- Sc2NiPtBi2 (Pm): r2SCAN electrons per atom (filled shells, Bi 6s) 1.7, band centre from the valence band top (filled shells, Bi 6s) -11.94 eV, electrons per atom (filled shells, Bi 6p) 3.8, band centre from the valence band top (filled shells, Bi 6p) -3.66 eV
- BaFe2P2 (I4/mmm): r2SCAN electrons per atom (filled shells, Ba 5p) 6.0, band centre from the Fermi level (filled shells, Ba 5p) -13.93 eV, electrons per atom (filled shells, Fe 3d) 6.8, band centre from the Fermi level (filled shells, Fe 3d) -2.78 eV, electrons per atom (filled shells, P 3p) 4.3, band centre from the Fermi level (filled shells, P 3p) -3.66 eV
- AgAu7In2Bi2 (C2/m): r2SCAN electrons per atom (filled shells, Ag 4d) 9.9, band centre from the Fermi level (filled shells, Ag 4d) -4.53 eV, electrons per atom (filled shells, Au 5d) 9.7, band centre from the Fermi level (filled shells, Au 5d) -4.59 eV, electrons per atom (filled shells, In 5s) 1.4, band centre from the Fermi level (filled shells, In 5s) -5.49 eV
- ordered Cs2Rb0.5Na0.5Bi (P-6m2): r2SCAN+rVV10 electrons per atom (filled shells, Cs 5p) 6.0, band centre from the valence band top (filled shells, Cs 5p) -9.98 eV, electrons per atom (filled shells, Rb 4p) 6.0, band centre from the valence band top (filled shells, Rb 4p) -12.23 eV, electrons per atom (filled shells, Bi 6s) 1.8, band centre from the valence band top (filled shells, Bi 6s) -9.05 eV
- TiVGa2 (P4/mmm): r2SCAN electrons per atom (filled shells, Ga 4p) 2.4, band centre from the Fermi level (filled shells, Ga 4p) -3.64 eV
- LaYFe10 (Pmmm): r2SCAN electrons per atom (filled shells, Fe 3d) 6.7, band centre from the Fermi level (filled shells, Fe 3d) -2.45 eV
- ZnSc4Se3 (Cmmm): r2SCAN electrons per atom (filled shells, Zn 3d) 9.9, band centre from the Fermi level (filled shells, Zn 3d) -7.25 eV, electrons per atom (filled shells, Sc 3d) 2.0, band centre from the Fermi level (filled shells, Sc 3d) -2.43 eV, electrons per atom (filled shells, Se 4p) 4.8, band centre from the Fermi level (filled shells, Se 4p) -4.79 eV
- TiFeP (P21/m): r2SCAN electrons per atom (filled shells, Ti 3d) 3.1, band centre from the Fermi level (filled shells, Ti 3d) -2.64 eV, electrons per atom (filled shells, Fe 3d) 6.9, band centre from the Fermi level (filled shells, Fe 3d) -2.73 eV, electrons per atom (filled shells, P 3p) 3.9, band centre from the Fermi level (filled shells, P 3p) -5.30 eV
- CsLiPbS2 (C2/m): r2SCAN+rVV10 electrons per atom (filled shells, Cs 5p) 5.9, band centre from the valence band top (filled shells, Cs 5p) -8.26 eV, electrons per atom (filled shells, Pb 6s) 1.8, band centre from the valence band top (filled shells, Pb 6s) -6.95 eV, electrons per atom (filled shells, Pb 6p) 1.8, electrons per atom (filled shells, S 3p) 5.0
- ZrPt3 (P63/mmc): r2SCAN electrons per atom (filled shells, Zr 4d) 2.9, band centre from the Fermi level (filled shells, Zr 4d) -3.65 eV, electrons per atom (filled shells, Pt 5d) 9.0, band centre from the Fermi level (filled shells, Pt 5d) -3.70 eV
- Ag2HgGeTe2S2 (Fmm2): r2SCAN+rVV10 electrons per atom (filled shells, Ag 4d) 9.8, band centre from the Fermi level (filled shells, Ag 4d) -4.02 eV, electrons per atom (filled shells, Hg 5d) 10, band centre from the Fermi level (filled shells, Hg 5d) -7.31 eV, electrons per atom (filled shells, Ge 4s) 1.3, band centre from the Fermi level (filled shells, Ge 4s) -10.44 eV
- Sc8C3O4N (R-3m): r2SCAN electrons per atom (filled shells, Sc 3d) 1.6, band centre from the Fermi level (filled shells, Sc 3d) -3.68 eV, electrons per atom (filled shells, C 2p) 3.5, band centre from the Fermi level (filled shells, C 2p) -2.42 eV, electrons per atom (filled shells, O 2p) 5.0, band centre from the Fermi level (filled shells, O 2p) -5.94 eV